formula	functional	remark	result
a-Zn<sub>0.77</sub>Ge<sub>0.23</sub>O<sub>1.23</sub>	r²SCAN+rVV10	a learned potential made the glass	volumetric mass density 5.264 g/cm3; Young modulus 83.8 GPa; average number of nearest neighbors per cation 4.24; average bond length d<sub>avg</sub> 1.936 Å; energy of formation -1.63 eV per atom
a-As<sub>19</sub>Ge<sub>36</sub>Se<sub>38.7</sub>Te<sub>6.3</sub>	hybrid DFT (HSE06)	a learned potential made the glass	calculated band gap E<sub>g</sub> excluding band-tail states 1.71 eV